1. AlNi<sub>3</sub>YZn (P2/m, No. 10): MACE-MPA-0 (machine-learned potential) energy of formation -0.50 eV/atom
2. BaMg2O3 (P-3m1): DFT-PBEsol computed band gap 1.44 eV
3. Hf<sub>2</sub>S<sub>2</sub>Se<sub>4</sub>Sn (P3m1, No. 156), +2% uniaxial strain along [11-20], other dimensions held: HSE06+D3(BJ) computed band gap 1.00 eV
4. Zr2Ta2Au (I4/mmm): DFT-PBEsol volume 19.1 Å³/atom
5. AgLaOSe (P4/nmm, No. 129): vdW-DF2 (remark: without LO-TO splitting) top optical phonon 405 cm-1
6. O<sub>2</sub>Sb<sub>2</sub>Se (P2<sub>1</sub>/m, No. 11): DD-RSH-CAM computed band gap 2.91 eV
7. methane (CH<sub>4</sub>) (C2/c, No. 15), at 6 GPa: CHGNet 0.3.0+D3(BJ) (machine-learned potential) (remark: without LO-TO splitting) top optical phonon 2945 cm-1
8. Mo<sub>3</sub>Nb<sub>2</sub>Zr (P4/mmm, No. 123): PET-OMAD-S (machine-learned potential) bulk modulus 174 GPa
9. chalcopyrite cadmium germanium phosphide, -1.5% uniaxial strain along [001], other dimensions held: PET-OMat-S (machine-learned potential) energy relative to the unstrained cell 1.406 meV/atom, uniaxial stress, positive in tension -1.315 GPa
10. Cd<sub>3</sub>Mg<sub>2</sub>Se<sub>2</sub>Te<sub>3</sub> (Imm2, No. 44), at 8 GPa: DFT-HSE06 computed band gap 2.34 eV
11. Al<sub>2</sub>GaInP<sub>4</sub> (P-42m, No. 111): DFT-HSE06 computed band gap 2.34 eV
12. Li2Ca2Br5Cl (P1): DFT-r2SCAN mean electron mass 0.37 m_e